DFT results

Crystal	Symmetry	Case	Functional	Remark	Defect formation enthalpy ΔH_f [eV]
Sr₅Ge₂Sb	No. 69	neutral V_Sr (14-fold site), supercell size: 32 atoms, reference: pure elements	vdW-DF2	doubtful: it includes the strain energy of another functional's geometry	0.75
L21 HfNi₂Al	-	neutral V_Al, supercell size: 32 atoms, reference: pure elements	rMS-RPBEl	doubtful: it includes the strain energy of another functional's geometry	3.38
Y₅Sb₃	No. 193	neutral V_Sb, supercell size: 32 atoms, chemical potential limit: Sb-rich	r2SCAN+SOC	doubtful: it includes the strain energy of another functional's geometry	4.40
Zr₃CoAl₃Sn₂	No. 157	neutral Co_Sn, supercell size: 27 atoms, reference: pure elements	HSE06	doubtful: it includes the strain energy of another functional's geometry	0.62
MoPd₄	No. 87	neutral Pd_Mo, supercell size: 30 atoms, chemical potential limit: Pd-rich	HSE06	doubtful: it includes the strain energy of another functional's geometry	-0.46
Pd₁₂NiSn₃	No. 123	neutral V_Pd (site 1 of 5), supercell size: 32 atoms, reference: pure elements	GGA-PBEsol	-	1.34
Pt₂NiCuAl₆	No. 156	neutral V_Al (next to 3 Ni and 3 Pt), supercell size: 30 atoms, reference: pure elements	GGA-PBEsol	doubtful	2.70
CdHg3Te4	I-42m	neutral Cd vacancy, 32-atom cell, from the pure elements	GGA-PBEsol	doubtful	1.87
Sr3HfV2O9	P-3m1	neutral H interstitial, 30-atom cell, from the pure elements	HSE06	doubtful: it includes the strain energy of another functional's geometry	2.97
Ni₄Cu₃Al	No. 25	neutral V_Cu (site 3 of 3), supercell size: 32 atoms, reference: pure elements	HSE06	doubtful: it includes the strain energy of another functional's geometry	1.26
MgY₄AuZn₂	No. 166	neutral V_Mg, supercell size: 32 atoms, reference: pure elements	PET-MAD-S 1.6 (machine-learned potential)	-	0.88
Ti3NTe	Cmcm	neutral Te-on-Ti antisite (site 1 of 2), 30-atom cell, from the pure elements	SevenNet-0 (machine-learned potential)	-	2.86